DFT results

Within HSE06+SOC, hole transport in Ba₂ScTaS₆ [P2₁/c] is found to have a (PF/τ)_max (300 K) of 19 ×10¹⁰ W/(m K² s), a (PF/τ)_max (600 K) of 44 ×10¹⁰ W/(m K² s) and a (PF/τ)_max (900 K) of 58 ×10¹⁰ W/(m K² s).

Hole transport in RhSbAs [P2₁/c] was studied in r2SCAN+SOC (remark: The undoped crystal's own electrons and holes change the coefficient by 10 μV/K or more up to 10¹⁹ per cm³ at 600 K and up to 10²⁰ at 900 K, and the second set's often at heavier doping and lower temperature too. Those values hang on the gap, and on giving electrons and holes the same relaxation time. r2SCAN usually makes a gap too narrow. HSE06 gives these bands a gap of 0.59 eV), where its (PF/τ)_max (300 K) equals 27 ×10¹⁰ W/(m K² s), its (PF/τ)_max (600 K) equals 65 ×10¹⁰ W/(m K² s) and its (PF/τ)_max (900 K) equals 92 ×10¹⁰ W/(m K² s).

Mobile electrons in CaHfO₃ [R3̄] was studied in HSE06+SOC, where its peak thermoelectric power factor per relaxation time at 300 K for a thermopower magnitude of 100 μV/K or more equals 2.8 ×10¹⁰ W/(m K² s).

Within r2SCAN+SOC, electrons in Cu2HgSnTeSe3 [Cm] (remark: The undoped crystal's own electrons and holes change the coefficient by 10 μV/K or more up to 10¹⁹ per cm³ at 300 K, up to 10¹⁹ at 600 K and up to 10²⁰ at 900 K, and the second set's often at heavier doping and lower temperature too. Those values hang on the overlap, and on giving electrons and holes the same relaxation time. r2SCAN can close a real gap) is found to have a (PF/τ)_max (300 K) of 2.7 ×10¹⁰ W/(m K² s), a (PF/τ)_max (600 K) of 9.8 ×10¹⁰ W/(m K² s) and a (PF/τ)_max (900 K) of 19 ×10¹⁰ W/(m K² s).